DFT results

| formula | space group | system | functional | result |
|---|---|---|---|---|
| TaCuNa2S4 | I-42m | - | HSE06 | crystallographic density D_x 3.561 g cm⁻³; avg. NN distance r_NN 2.409 Å; length of lattice vector a 5.533 Å; c-axis lattice parameter 12.76 Å; mean Ta-site bond distance (CN = 4) 2.282 Å |
| Al4P2AsSb | Amm2 | +0.75% (001) biaxial strain | PBEsol | lowest Γ-point phonon frequency excluding acoustic modes (imaginary reported as negative) 55.57 cm⁻¹; mean κ_lat (T = 300 K) 30.59 W m⁻¹ K⁻¹; Tr(κ_L)/3 at 300 K with zero isotopic mass variance 31.09 W m⁻¹ K⁻¹ |